| crystal | symmetry | method | result |
|---|---|---|---|
| TlCs₃Br₄ | #13 | r²SCAN+rVV10 | electron mass 16° off the c-axis 0.61 m_0; electron m* (∥ b) 0.92 m_0; electron effective mass m* along a direction tilted 16° from the reciprocal axis a* 1.2 m_0 |
| FrCu2Cl6 | C2/m | r²SCAN+rVV10 | density of states effective mass for electrons 4.6 m_0; electron effective density of states (Nc) at room temperature 2.4e+20 cm^-3; ΔE to next CB (same spin) 0.44 eV; hole effective mass mh* 7.2 m_0; hole DOS effective mass 13 m_0; effective density of states for holes at room temperature 1.2e+21 cm^-3 |
| OsNbLiGe | #216 | r²SCAN shifted to the HSE06 gap | direct absorption coefficient at 589 nm 21 per μm; ideal solar cell efficiency η (thickness L = 0.5 μm, direct absorption) 7.2 % |
| Ga₂Fe₂LaB | #123 | r2SCAN | E_f -0.34 eV atom⁻¹ |
| YFeAl4 | P21/m | r2SCAN | plasma energy ħω_p 2.16 eV; √⟨v_F²⟩ 3.19 ×10⁵ m/s; bulk resistivity × electron mean free path 36.7 ×10⁻¹⁶ Ω m²; minimum plasma frequency 1.94 eV; ωp,max 2.32 eV; ρλ along the most favorable axis 33.4 ×10⁻¹⁶ Ω m² |
| CrEuH₅ | #62 | r2SCAN | mean Eu Bader volume 18.3 Å^3; mean Cr Bader volume 10.2 Å^3; mean H Bader volume 7.3 Å^3 |
| Rh₃LiSi₂ | #164 | r2SCAN | E_f -0.87 eV atom⁻¹ |
| Ag₄ZrSc | #123 | r2SCAN | nearest-neighbour Ag–Ag distance 2.89 Å; first-neighbor distance r(Sc–Ag) 2.91 Å; first-neighbor distance r(Zr–Ag) 2.94 Å |
| FeLiBO₃ | #1 | r²SCAN+U | density of states effective mass for electrons 0.59 m_0; electron effective density of states (Nc) at room temperature 1.1e+19 cm^-3; ΔE to next CB (same spin) 0.26 eV; E_CBM(opposite spin) − E_CBM 0.06 eV; hole DOS effective mass 28 m_0; effective density of states for holes at room temperature 3.7e+21 cm^-3 |
| Ni₃Fe₂La | #191 | r2SCAN | average volume per atom 14.9 Å³/atom |
| Hf4IrAg | P4/mmm | r2SCAN | unscreened Drude plasma energy 3.54 eV; smallest principal Drude plasma energy ħω_p 2.18 eV; lowest plasmon frequency 13.76 eV; solar absorptance of an opaque sample 43 %; visible transmittance T_vis at a film thickness of 10 nm 21 %; width of the photon-energy range with hyperbolic dispersion 0.00 eV |
| Zr3Fe | C2/m | r2SCAN | color coordinate L* 80; CIELAB a* 0.00; CIE b* 2; chroma C* 2 |
| Bi₂InCa | #123 | r²SCAN+rVV10 | In 5s electron count per atom (filled states) 1.6; centroid of the occupied In 5s PDOS (EF = 0) -4.79 eV; In 5p electron count per atom (filled states) 1.9; Bi 6s electron count per atom (filled states) 1.8; centroid of the occupied Bi 6s PDOS (EF = 0) -10.92 eV; Bi 6p electron count per atom (filled states) 3.5 |
| Tl₂RbI₃ | #139 | r²SCAN+rVV10 | principal component of the electric field gradient at the rubidium site 1.02 ×10²¹ V/m²; ηQ(Rb) 0.00; absolute value of eQV_zz/h at the rubidium nucleus 3.28 MHz; highest zero-field quadrupole resonance frequency of the Rb nuclei 1.64 MHz; principal component of the electric field gradient at the thallium site -1.51 ×10²¹ V/m²; ηQ(Tl) 0.00 |
| CrSb₃P₆O₂₄ | #146 | r²SCAN+U shifted to the HSE06 gap | refractive index perpendicular to the c axis at 589 nm 1.68; refractive index along the c axis at 589 nm 1.66 |
| ZnAgCa₂ | #123 | r2SCAN | (ρλ)_max (worst transport axis) 10.5 ×10⁻¹⁶ Ω m² |